Calculated properties

When zirconium germanate (No. 125) (biaxial ε∥ = -1%, (001) plane) is calculated with r²SCAN+D3(BJ) (remark: doubtful), the hole mass (harmonic mean over directions) is 2.063 m_e.

We ran MS-PBEl on Ge7Si5 (Pm) and found that its hole mass (harmonic mean over directions) is 0.158 m_e.

We ran AM05 on CaMgPH (No. 166) and found that its hole mass (harmonic mean over directions) is 0.339 m_e.

When Pb7S3SeTe3 (No. 160) is calculated with GGA-PBEsol (remark: doubtful: the gap is so narrow that the bands may be inverted), the hole mass (harmonic mean over directions) is 0.135 m_e.

We ran r²SCAN on CdHfN2 (No. 141) and found that its hole mass (harmonic mean over directions) is 0.592 m_e and its median energy of the optical transitions is 5.419 eV.

We ran rev-vdW-DF2 on SnC2N2Se2 (P-1) (on the lattice of SnC2N2S2) (remark: doubtful) and found that its hole mass (harmonic mean over directions) is 0.578 m_e.

We ran LDA on CFN (No. 59) and found that its hole mass (harmonic mean over directions) is 2.829 m_e.

When Sr3HfZrO7 (No. 107) (fixed Sr3HfTiO7 cell) is calculated with GGA-PBEsol, the hole mass (harmonic mean over directions) is 1.313 m_e.